Computed values

DFT (PBEsol) predicts that a nanosheet of WMoSeSTe2 (remark: doubtful: it includes the strain energy of another functional's geometry) has a mixing enthalpy ΔH_mix with respect to WMoS2Te2 and WMoSe2Te2 in the same 2D structure of -2.802 meV per atom.